DFT results

With DFT-HSE06, we obtain for an oxygen vacancy (V_O) in the vicinity of the β-Ga₂O₃(2̄01)/amorphous SiO₂ interface (site 1.7 Å inside β-Ga₂O₃, measured from interface 1, coordinated by 3 Ga) (remark: one site in one model; shallow levels aren't counted; a nearby site is lower; a lower state of another sort isn't counted) a ground-state charge q at the p-type limit (EF = VBM) of β-Ga₂O₃ of 2 e and a favoured charge state q at EF = E_CBM of β-Ga₂O₃ of 0.00 e.